Calculated properties

When Hf5Ni21Pt5Te10 (space group I4) is calculated with r²SCAN, the density ρ is 10.28 g/cm^3, the cohesive energy is 4.76 eV per atom and the Fermi-level density of states is 0.819 per eV per atom.
We ran r2SCAN+D4 on Ta3Nb2O11F2 (space group Amm2) and found that its density ρ is 6.60 g/cm^3, its energy above the convex hull of competing phases is 76 meV/atom and its Fermi-level density of states is 0.19 per eV per atom.
We ran r²SCAN on Cs2CaSiO4 (space group Pca2_1) and found that its density ρ is 4.24 g/cm^3 and its cohesive energy is 5.11 eV per atom.
When K2Ni2Ti2O7 (space group P-31m) is calculated with r2SCAN+U, the density ρ is 4.07 g/cm^3 and the energy above the convex hull of competing phases is 76 meV/atom.
We ran r²SCAN on Y2Hf3N6 (space group C2/m) and found that its density ρ is 8.73 g/cm^3, its energy above the convex hull of competing phases is 32 meV/atom and its cohesive energy is 7.02 eV per atom.
We ran r2SCAN+rVV10 on SrRuSb (space group P4/nmm) and found that its density ρ is 6.89 g/cm^3, its energy above the convex hull of competing phases is 216 meV/atom, its cohesive energy is 4.38 eV per atom and its Fermi-level density of states is 0.67 per eV per atom.
We ran r²SCAN on Pd5Se2 (space group C2/c) and found that its density ρ is 9.97 g/cm^3, its energy above the convex hull of competing phases is 38 meV/atom, its cohesive energy is 3.85 eV per atom and its Fermi-level density of states is 0.52 per eV per atom.
We ran r²SCAN on BaCa2B12O21 (space group Pm) and found that its density ρ is 3.77 g/cm^3 and its cohesive energy is 6.69 eV per atom.
When Ca4Bi2O (space group Pnma) is calculated with r²SCAN, the density ρ is 5.32 g/cm^3 and the cohesive energy is 3.98 eV per atom.
When Rh2InBi2 (space group P-3m1) is calculated with GGA-PBEsol, the density ρ is 11.31 g/cm^3, the energy above the convex hull of competing phases is 105 meV/atom and the Fermi-level density of states is 0.51 per eV per atom.
We ran r2SCAN+rVV10 on Na2Ba4O5 (space group R-3m) and found that its density ρ is 5.54 g/cm^3, its energy above the convex hull of competing phases is 14 meV/atom and its cohesive energy is 4.73 eV per atom.
We ran r²SCAN on Y5Rh2Bi (space group I4/mcm) and found that its density ρ is 6.89 g/cm^3, its energy above the convex hull of competing phases is 25 meV/atom, its cohesive energy is 4.99 eV per atom and its Fermi-level density of states is 0.80 per eV per atom.
We ran r²SCAN on Sc2NS (space group P6_3/mmc) and found that its density ρ is 3.93 g/cm^3, its cohesive energy is 6.07 eV per atom and its Fermi-level density of states is 0.416 per eV per atom.
We ran r²SCAN on Mn3V3O8 (space group P1) and found that its density ρ is 4.83 g/cm^3, its energy above the convex hull of competing phases is 31 meV/atom and its cohesive energy is 5.66 eV per atom.
We ran r²SCAN on Mn2RuSn (space group I-4m2) and found that its density ρ is 8.87 g/cm^3, its energy above the convex hull of competing phases is -47 meV/atom, its cohesive energy is 4.20 eV per atom and its Fermi-level density of states is 0.34 per eV per atom.
When ThHfPd6 (space group P6_3/mmc) is calculated with r²SCAN, the density ρ is 12.70 g/cm^3, the energy above the convex hull of competing phases is 34 meV/atom, the cohesive energy is 5.49 eV per atom and the Fermi-level density of states is 0.16 per eV per atom.
We ran r²SCAN on Sc12Co2RuSnSi2 (space group Immm) and found that its density ρ is 4.26 g/cm^3, its energy above the convex hull of competing phases is -11 meV/atom, its cohesive energy is 4.78 eV per atom and its Fermi-level density of states is 0.41 per eV per atom.
When Pt4AgAu (space group P3m1) is calculated with r²SCAN, the density ρ is 18.92 g/cm^3, the energy above the convex hull of competing phases is 28 meV/atom, the cohesive energy is 4.84 eV per atom and the Fermi-level density of states is 1.03 per eV per atom.
When NdCoSi (space group P4/nmm) is calculated with r²SCAN, the density ρ is 6.56 g/cm^3, the energy above the convex hull of competing phases is 14 meV/atom and the Fermi-level density of states is 0.14 per eV per atom.
We ran r²SCAN on Sn2(CN2)3 (space group R-3c) and found that its density ρ is 3.40 g/cm^3, its energy above the convex hull of competing phases is 283 meV/atom and its cohesive energy is 5.01 eV per atom.
When TaPtAl (space group Imma) is calculated with r²SCAN, the density ρ is 14.37 g/cm^3, the energy above the convex hull of competing phases is 68 meV/atom, the cohesive energy is 6.48 eV per atom and the Fermi-level density of states is 0.49 per eV per atom.
When Cs2MgBr4 (space group I4/mmm) is calculated with r²SCAN, the density ρ is 3.90 g/cm^3, the energy above the convex hull of competing phases is 9 meV/atom and the cohesive energy is 3.13 eV per atom.
When Mo5Os4Ir15 (space group C2/m) is calculated with r²SCAN, the density ρ is 19.91 g/cm^3, the energy above the convex hull of competing phases is 39 meV/atom, the cohesive energy is 7.24 eV per atom and the Fermi-level density of states is 0.60 per eV per atom.
When Ca7Mn8AsTe8O48 (space group P1) is calculated with r2SCAN+U, the density ρ is 4.81 g/cm^3.